Simulation summary

Formula	Space group	Case	Method	Remark	Result
germanium monoselenide	R-3m	calculated at 300 K	r²SCAN+rVV10	-	ω at 50% κ_ph accumulation (100 nm grains) 63 1/cm; ω at 90% κ_ph accumulation (100 nm grains) 113 1/cm
Cs2 Pd3 Te4	Fmmm	calculated at 300 K	r²SCAN+rVV10	-	median heat-carrier MFP 15 nm; median velocity of the phonons responsible for heat conduction 1.3 km s⁻¹; median τ of heat-carrying phonons 10 ps
Ba1 Ga2 Se6 Si1	P1	calculated at 600 K	r²SCAN+rVV10	-	median heat-carrier MFP 7.6 nm; median velocity of the phonons responsible for heat conduction 1.9 km s⁻¹; median τ of heat-carrying phonons 3.8 ps
Co1 Ge1 Te3	R-3	-	r²SCAN+rVV10	without LO-TO splitting	top zone-centre optical mode 276 1/cm